Calculated properties

At the r²SCAN level, SnMnAg2S4 (I-4, No. 82) shows a first moment of the normalized silver partial phonon density of states of 65 cm-1, a first moment of the normalized manganese partial phonon density of states of 158 cm-1, a first moment of the normalized tin partial phonon density of states of 141 cm-1 and a first moment of the normalized sulfur partial phonon density of states of 242 cm-1. According to r²SCAN, SrBiO5N (Cm, No. 8) has a first moment of the normalized strontium partial phonon density of states of 135 cm-1, a first moment of the normalized bismuth partial phonon density of states of 117 cm-1, a first moment of the normalized nitrogen partial phonon density of states of 935 cm-1 and a first moment of the normalized oxygen partial phonon density of states of 429 cm-1. According to r2SCAN+rVV10, NaB(OH)4 (P21/c) has a first moment of the normalized sodium partial phonon density of states of 207 cm-1, a first moment of the normalized hydrogen partial phonon density of states of 1719 cm-1, a first moment of the normalized boron partial phonon density of states of 856 cm-1 and a first moment of the normalized oxygen partial phonon density of states of 485 cm-1. According to r²SCAN, Fe4Zr4Si7 (I4/mmm, No. 139) has a first moment of the normalized zirconium partial phonon density of states of 184 cm-1, a first moment of the normalized iron partial phonon density of states of 240 cm-1 and a first moment of the normalized silicon partial phonon density of states of 300 cm-1. At the r²SCAN level, CuY2RbS4 (Cmcm, No. 63) shows a first moment of the normalized rubidium partial phonon density of states of 89 cm-1, a first moment of the normalized yttrium partial phonon density of states of 143 cm-1, a first moment of the normalized copper partial phonon density of states of 119 cm-1 and a first moment of the normalized sulfur partial phonon density of states of 232 cm-1. At the r²SCAN level, AlBa4SbO8 (Cmmm, No. 65) shows a first moment of the normalized barium partial phonon density of states of 114 cm-1, a first moment of the normalized aluminum partial phonon density of states of 332 cm-1, a first moment of the normalized antimony partial phonon density of states of 244 cm-1 and a first moment of the normalized oxygen partial phonon density of states of 378 cm-1. At the r2SCAN+rVV10 level, C8H8Cl2N4Zn (Ccce) shows a first moment of the normalized zinc partial phonon density of states of 150 cm-1, a first moment of the normalized carbon partial phonon density of states of 857 cm-1, a first moment of the normalized nitrogen partial phonon density of states of 727 cm-1, a first moment of the normalized hydrogen partial phonon density of states of 1680 cm-1 and a first moment of the normalized chlorine partial phonon density of states of 141 cm-1. At the r²SCAN level, Bi2Sr2O5 (Pnma, No. 62) shows a first moment of the normalized strontium partial phonon density of states of 138 cm-1, a first moment of the normalized bismuth partial phonon density of states of 114 cm-1 and a first moment of the normalized oxygen partial phonon density of states of 357 cm-1.